Crystal, Symmetry, Case, Method, Density of states within about 0.4 eV of the Fermi level [states/eV per atom]
Hf2ZrNbS8, P3m1, "As substituting for S (site 1 of 8), 1 in 24", rVV10, 0.324